Simulation summary

1. W2NiB2 in #71, hole-type charge carriers: r²SCAN + SOC (remark: The undoped crystal's own electrons and holes change the coefficient by 10 μV/K or more up to 10²¹ per cm³ at 300 K, up to 10²¹ at 600 K and up to 10²¹ at 900 K, and the second set's often at heavier doping and lower temperature too. Those values hang on the overlap, and on giving electrons and holes the same relaxation time. r2SCAN can close a real gap. HSE06 gives these bands no gap) thermopower at 300 K for a doping level of 1e+18 cm⁻³ 3 uV/K, thermopower at 300 K for a doping level of 1e+19 cm⁻³ 3 uV/K, thermopower at 300 K for a doping level of 1e+20 cm⁻³ 4 uV/K, thermopower at 300 K for a doping level of 1e+21 cm⁻³ 18 uV/K
2. Cu3VTe2S2 in #35, conduction electrons: r²SCAN + SOC (remark: The undoped crystal's own electrons and holes change the coefficient by 10 μV/K or more up to 10¹⁸ per cm³ at 600 K and up to 10²⁰ at 900 K, and the second set's often at heavier doping and lower temperature too. Those values, of which some even have their sign reversed, hang on the gap, and on giving electrons and holes the same relaxation time. r2SCAN usually makes a gap too narrow) thermopower at 300 K for a doping level of 1e+18 cm⁻³ -628 uV/K, thermopower at 300 K for a doping level of 1e+19 cm⁻³ -432 uV/K, thermopower at 300 K for a doping level of 1e+20 cm⁻³ -251 uV/K, thermopower at 300 K for a doping level of 1e+21 cm⁻³ -116 uV/K
3. zavaritskite (bismuthyl fluoride), conduction electrons: r²SCAN + SOC thermopower at 300 K for a doping level of 1e+18 cm⁻³ -442 uV/K, thermopower at 300 K for a doping level of 1e+19 cm⁻³ -248 uV/K, thermopower at 300 K for a doping level of 1e+20 cm⁻³ -89 uV/K, thermopower at 300 K for a doping level of 1e+21 cm⁻³ -21 uV/K
4. YZn3N3 in #194, conduction electrons: r²SCAN + SOC thermopower at 300 K for a doping level of 1e+18 cm⁻³ -264 uV/K, thermopower at 300 K for a doping level of 1e+19 cm⁻³ -100 uV/K, thermopower at 300 K for a doping level of 1e+20 cm⁻³ -30 uV/K
5. LiN3 (lithium azide) in #12, conduction electrons: HSE06 + SOC thermopower at 300 K for a doping level of 1e+18 cm⁻³ -588 uV/K, thermopower at 300 K for a doping level of 1e+19 cm⁻³ -390 uV/K, thermopower at 300 K for a doping level of 1e+20 cm⁻³ -202 uV/K, thermopower at 300 K for a doping level of 1e+21 cm⁻³ -87 uV/K
6. CaSn5Se6 in #12, conduction electrons: r²SCAN + SOC (remark: The undoped crystal's own electrons and holes change the coefficient by 10 μV/K or more up to 10¹⁹ per cm³ at 600 K and up to 10¹⁹ at 900 K, and the second set's often at heavier doping and lower temperature too. Those values hang on the gap, and on giving electrons and holes the same relaxation time. r2SCAN usually makes a gap too narrow. HSE06 gives these bands a gap of 0.35 eV) thermopower at 300 K for a doping level of 1e+18 cm⁻³ -314 uV/K, thermopower at 300 K for a doping level of 1e+19 cm⁻³ -175 uV/K, thermopower at 300 K for a doping level of 1e+20 cm⁻³ -85 uV/K, thermopower at 300 K for a doping level of 1e+21 cm⁻³ -27 uV/K
7. ErBi2O4Br in #123, conduction electrons: HSE06 thermopower at 300 K for a doping level of 1e+18 cm⁻³ -328 uV/K, thermopower at 300 K for a doping level of 1e+19 cm⁻³ -147 uV/K, thermopower at 300 K for a doping level of 1e+20 cm⁻³ -40 uV/K
8. Y6NiBr10 in #2, hole-type charge carriers: r²SCAN + SOC (remark: The undoped crystal's own electrons and holes change the coefficient by 10 μV/K or more up to 10¹⁹ per cm³ at 600 K and up to 10²⁰ at 900 K, and the second set's often at heavier doping and lower temperature too. Those values, of which some even have their sign reversed, hang on the gap, and on giving electrons and holes the same relaxation time. r2SCAN usually makes a gap too narrow. HSE06 gives these bands a gap of 0.86 eV) thermopower at 300 K for a doping level of 1e+18 cm⁻³ 603 uV/K, thermopower at 300 K for a doping level of 1e+19 cm⁻³ 405 uV/K, thermopower at 300 K for a doping level of 1e+20 cm⁻³ 213 uV/K, thermopower at 300 K for a doping level of 1e+21 cm⁻³ 57 uV/K
9. LuIrSi in #62, hole-type charge carriers: r²SCAN + SOC (remark: The undoped crystal's own electrons and holes change the coefficient by 10 μV/K or more up to 10²¹ per cm³ at 300 K, up to 10²¹ at 600 K and up to 10²¹ at 900 K, and the second set's often at heavier doping and lower temperature too. Those values, of which some even have their sign reversed, hang on the overlap, and on giving electrons and holes the same relaxation time. HSE06 gives these bands no gap) thermopower at 300 K for a doping level of 1e+18 cm⁻³ -5 uV/K, thermopower at 300 K for a doping level of 1e+19 cm⁻³ -5 uV/K, thermopower at 300 K for a doping level of 1e+20 cm⁻³ -5 uV/K, thermopower at 300 K for a doping level of 1e+21 cm⁻³ -5 uV/K
10. GdFeO3-type BiRhO3, conduction electrons: HSE06 + SOC thermopower at 300 K for a doping level of 1e+18 cm⁻³ -601 uV/K, thermopower at 300 K for a doping level of 1e+19 cm⁻³ -404 uV/K, thermopower at 300 K for a doping level of 1e+20 cm⁻³ -212 uV/K, thermopower at 300 K for a doping level of 1e+21 cm⁻³ -73 uV/K
11. PbO (plumbous oxide) in #62, hole-type charge carriers: HSE06 + SOC thermopower at 300 K for a doping level of 1e+18 cm⁻³ 570 uV/K, thermopower at 300 K for a doping level of 1e+19 cm⁻³ 373 uV/K, thermopower at 300 K for a doping level of 1e+20 cm⁻³ 185 uV/K, thermopower at 300 K for a doping level of 1e+21 cm⁻³ 78 uV/K
12. double perovskite Ca2AlTaO6, conduction electrons: HSE06 + SOC thermopower at 300 K for a doping level of 1e+18 cm⁻³ -571 uV/K, thermopower at 300 K for a doping level of 1e+19 cm⁻³ -375 uV/K, thermopower at 300 K for a doping level of 1e+20 cm⁻³ -199 uV/K, thermopower at 300 K for a doping level of 1e+21 cm⁻³ -82 uV/K
13. AgZn2GaTe4 in #121, conduction electrons: HSE06 + SOC thermopower at 300 K for a doping level of 1e+18 cm⁻³ -218 uV/K, thermopower at 300 K for a doping level of 1e+19 cm⁻³ -74 uV/K, thermopower at 300 K for a doping level of 1e+20 cm⁻³ -39 uV/K
14. BaSr2Sc2O6 in #139, conduction electrons: HSE06 + SOC thermopower at 300 K for a doping level of 1e+18 cm⁻³ -540 uV/K, thermopower at 300 K for a doping level of 1e+19 cm⁻³ -342 uV/K, thermopower at 300 K for a doping level of 1e+20 cm⁻³ -146 uV/K, thermopower at 300 K for a doping level of 1e+21 cm⁻³ -20 uV/K
15. antiperovskite Sc3AlC in #221, hole-type charge carriers: r²SCAN + SOC (remark: The undoped crystal's own electrons and holes change the coefficient by 10 μV/K or more up to 10²⁰ per cm³ at 300 K, up to 10²¹ at 600 K and up to 10²¹ at 900 K, and the second set's often at heavier doping and lower temperature too. Those values, of which some even have their sign reversed, hang on the overlap, and on giving electrons and holes the same relaxation time. r2SCAN can close a real gap. HSE06 gives these bands no gap) thermopower at 300 K for a doping level of 1e+18 cm⁻³ -33 uV/K, thermopower at 300 K for a doping level of 1e+19 cm⁻³ -32 uV/K, thermopower at 300 K for a doping level of 1e+20 cm⁻³ -20 uV/K, thermopower at 300 K for a doping level of 1e+21 cm⁻³ 45 uV/K
16. BaYCuTe2S in Cmcm, electrons: r²SCAN + SOC (remark: The undoped crystal's own electrons and holes change the coefficient by 10 μV/K or more up to 10¹⁸ per cm³ at 900 K, and the second set's often at heavier doping and lower temperature too. Those values hang on the gap, and on giving electrons and holes the same relaxation time. r2SCAN usually makes a gap too narrow. HSE06 gives these bands a gap of 1.06 eV) thermopower at 300 K for a doping level of 1e+18 cm⁻³ -398 uV/K, thermopower at 300 K for a doping level of 1e+19 cm⁻³ -208 uV/K, thermopower at 300 K for a doping level of 1e+20 cm⁻³ -67 uV/K